GaTaO4 [#36] by SevenNet-0 (machine-learned potential) → B0 113 GPa
MgCd2Zn3S3Se3 [P31m] by DFT-PBE → B0 53 GPa
Ti3Mo3Al2C4 [P3m1] by MACE-MPA-0 (machine-learned potential) → B0 171 GPa
CdTl3InAs4Se [R3m] by MACE-MPA-0+D3(BJ) (machine-learned potential) → B0 51 GPa